First-principles data

Tin on the antimony site (Sn$_\text{Sb}$) in a sheet of BiSbTe$_3$ (substituted fraction x = 1/4) was studied in GGA-PBEsol, where its lattice constant a equals 4.290 Å, its lattice constant b equals 7.434 Å, its height between the outermost atoms equals 7.482 Å, its mean distance from the doped site to its 6 nearest neighbours equals 3.067 Å and its change in area per atom equals -0.018 %. Bromine on the sulfur site (Br$_\text{S}$) (site 3 of 5) in Cd$_3$Zn$_3$S$_5$Se (space group P3m1, trigonal) (substituted fraction x = 1/15) was studied in GGA-PBEsol, where its lattice constant a equals 3.989 Å, its lattice constant c equals 19.98 Å, its mean distance from the doped site to its 4 nearest neighbours equals 2.804 Å and its change in volume per atom equals 2.069 %. Silicon on the germanium site (Si$_\text{Ge}$) in CdGeO$_3$ (cadmium metagermanate) (space group R$\bar{3}$c, rhombohedral) (substituted fraction x = 1/8) was studied in r²SCAN, where its lattice constant a equals 5.249 Å, its lattice constant c equals 12.86 Å, its mean distance from the doped site to its 6 nearest neighbours equals 1.831 Å and its change in volume per atom equals -1.407 %. Hg substituting for Ag (9-fold site) in Ag5O6I (space group R-3c) (1 in 10) was studied in GGA-PBEsol, where its lattice constant a equals 5.843 Å, its lattice constant c equals 32.89 Å, its mean distance from the doped site to its 9 nearest neighbours equals 2.678 Å and its change in volume per atom equals 1.490 %.